Simulation summary

PET-OMat-S (machine-learned potential) run on NbAu3 [Pmmn] finished: frequency of the lowest Γ-point optical mode (negative values denote imaginary frequencies) = 56.39 cm^-1
GGA-PBEsol run on Zr4Ga2CN [P-3m1] finished: frequency of the lowest Γ-point optical mode (negative values denote imaginary frequencies) = 71.60 cm^-1, phonon-limited basal-plane resistivity at 300 K = 25.48 uOhm cm, phonon contribution to the c-axis resistivity at 300 K = 49.39 uOhm cm, total EPC strength λ = 0.321, electronic MFP λe (T = 300 K) = 8.399 nm
PET-MAD-S 1.6+D3(BJ) (machine-learned potential) run on LaHBrI [P6_3mc] finished: frequency of the lowest Γ-point optical mode (negative values denote imaginary frequencies) = 17.02 cm^-1
r2SCAN meta-GGA run on Rb2SrCdAs2 [P-4m2] finished: frequency of the lowest Γ-point optical mode (negative values denote imaginary frequencies) = 55.88 cm^-1, mean phonon thermal conductivity κph at a temperature of 300 K = 0.730 W/(m K), κL perpendicular to c at 300 K = 0.792 W/(m K), c-axis component of the lattice thermal conductivity tensor at 300 K = 0.605 W/(m K), average lattice thermal conductivity of the isotopically pure crystal at 300 K = 0.731 W/(m K)